With DFT-r2SCAN, we obtain for the lanthanum beryllium aluminum sulfide La3BeAlS7 [P6_3, #173] (temp. 300 K) a median mean free path of heat-carrying phonons of 60 nm, a median group speed of heat-conducting phonon modes of 2.6 km/s and a κ-weighted median phonon relaxation time of 18 ps.
With r2SCAN+rVV10 and r2SCAN, we obtain for Be(H2PO2)2 [P41212] a largest longitudinal piezoelectric stress constant of 0.00 C/m², a longitudinal d_max of 0.0 pC/N, a maximum shear piezoelectric coefficient d of 1.8 pC/N, an absolute value of the hydrostatic piezoelectric charge coefficient of 0.0 pC/N, a maximum longitudinal piezoelectric voltage coefficient g_33* of 0.0 mV m/N and a largest squared thickness coupling factor of 0.0 %.
With DFT-r2SCAN, we obtain for the scandium indium oxide Sc2In4O9 [P-3c1, #165] (temp. 600 K) an intragrain lattice thermal conductivity along a for a grain size of 100 nm of 3.4 W/m·K, a lattice thermal conductivity κ_L of an individual 100 nm crystallite along the b axis of 3.4 W/m·K and a lattice thermal conductivity along the c axis within a single 100 nm grain of 3.2 W/m·K.
With r2SCAN+rVV10, we obtain for VMo3Se8 [P-6m2] (at 600 K) a κ_lat of 14 W/m·K, a lattice contribution to thermal conductivity in the isotopically pure limit of 15 W/m·K, a lattice thermal conductivity κ_L for 100 nm grains of 8.8 W/m·K, a thermal diffusivity of the lattice of 7.3 mm²/s, a C_V of 1.96 MJ/(m³ K) and an anharmonic phonon line width in % of frequency (heat-capacity-weighted average) of 0.97.